Simulation summary

Calculations on ordered Sr₀.₅Ca₀.₅Si₂ (112̄0) (No. 164) (5.9 Å thick layer) with r2SCAN yield a mean distance to the nearest neighbour of 2.682 Å, a distance between the film's outermost nuclei of 4.659 Å and a shortest distance between two atoms of 2.347 Å.
Calculations on MgMnZn₆ (No. 38) with PET-OMat-S (machine-learned potential) (remark: doubtful: it relaxed to a cell whose proportions differ from the given one's by over 8%) yield a volume of 15.2 Å³ per atom.
Calculations on Mo2V2S5Te3 (P3m1) with r2SCAN+rVV10 yield a density of states within about 0.4 eV of the Fermi level of 0.313 states/eV per atom, a spin polarisation near the Fermi level of -3.02 % and a largest spin moment on one atom of 1.145 μB.
Calculations on a Pt substitutional on Ni in epsilon-nickel nitride (site fraction 1/18) with PBEsol yield a density of states within about 0.4 eV of the Fermi level of 0.695 states/eV per atom.
Calculations on In substituting for Ge (site 2 of 2) in Ge2Si3C3 (Pm) (1 in 8) with r2SCAN+SOC yield a density of states within about 0.4 eV of the Fermi level of 0.113 states/eV per atom.
Calculations on a B substitutional on N in MAX-phase Zr₂InN (site fraction 1/8) with MS0 (remark: doubtful: it includes the strain energy of another functional's geometry) yield a substitution energy of 1.94 eV.
With HSE06, we obtain for P substituting for Se (site 1 of 4) in HgZn4SSe4 (R3m) (1 in 12) (remark: doubtful: it includes the strain energy of another functional's geometry) a substitution energy of 2.34 eV.
With HSEsol, we obtain for TaNb₂WC₄ (112̄0) (No. 160) (4.7 Å thick layer) a work function of 4.26 eV.
Calculations on the (010) surface of Hf3Ti2C2N3 (Imm2) (6.7 Å film) with HSE06 (remark: doubtful: it includes the strain energy of another functional's geometry) yield a surface energy of 1.58 J/m².
With HSE06, we obtain for Y₂Ag₂MgGa₂ (No. 12) a volume of 21.4 Å³ per atom.
With HSE06, we obtain for Fe₃Co₂Ni (112̄0) (No. 156) (7.3 Å thick layer) (remark: not the ground state) a magnetic moment of 2.30 μB per atom.
Calculations on CaCo₂Sn₂ (No. 139) with PBEsol yield a theoretical band gap of 0.00 eV.
Calculations on a neutral vacant Pd site (site 5 of 6) in Pd₁₅AuIn₄ (No. 123) (40-site supercell, all Δμ = 0 relative to the elemental phases) with r2SCAN yield a formation energy of 1.01 eV.
With PBEsol, we obtain for Y8SbB18 (C2/c) (far pair) a density of states within about 0.4 eV of the Fermi level of 0.279 states/eV per atom.
Calculations on a neutral P vacancy (site 4 of 4) in InAl7P4As4 (Pm) (32-atom cell) with LDA (remark: doubtful) yield a theoretical widest gap near the Fermi level of 0.232 eV.
Calculations on Ni₅AsTe₂ (No. 69) with PBEsol+DMFT yield a largest lasting moment of a d shell in the paramagnet of 0.092 μB, a largest instantaneous moment of a d shell of 0.991 μB and a mass enhancement of the quasiparticles of 1.390.
Calculations on the (010) surface of La3Ga3Ge (Imm2) (8.8 Å film) with HSE06 yield a work function of 3.40 eV.
Calculations on a neutral Hf-on-Mn antisite defect in MnIn₂HfO₆ (No. 146) (40-site supercell, all Δμ = 0 relative to the elemental phases) with r2SCAN (remark: doubtful) yield a formation energy of -2.31 eV.
With PBEsol, we obtain for a (101)-oriented slab of manganese(II) nitride (approximately 11 Å thick, with Cd on the outermost Mn sites) (remark: doubtful) a density of states within about 0.2 eV of the Fermi level of 0.644 states/eV per atom.
With LDA, we obtain for Ga₂Al₅N₇ (No. 44) a theoretical widest gap near the Fermi level of 3.102 eV and a theoretical gap between filled and empty levels of 3.102 eV.
With PBEsol, we obtain for Bi substituting for Si in Co2HfSi2 (I4/mmm) (1 in 10) a density of states within about 0.4 eV of the Fermi level of 0.620 states/eV per atom.
With r2SCAN, we obtain for a Ti substitutional on Nb (next to 4 Ge, 4 Nb, 4 Ni and 1 Si) in Nb₂Ni₂GeSi (No. 99) (site fraction 1/8) a lattice constant a of 3.588 Å, a lattice constant c of 6.446 Å, a mean distance from the doped site to its 13 nearest neighbours of 2.899 Å and a change in volume per atom of -0.288 %.
With rVV10, we obtain for Sn2HfSiO6 (R3) a bulk modulus of 46 GPa.
Calculations on Zr₄Zn₂S (010) (No. 12) (9.4 Å thick layer) with PET-OMAD-S (machine-learned potential) yield a surface energy of 1.73 J/m².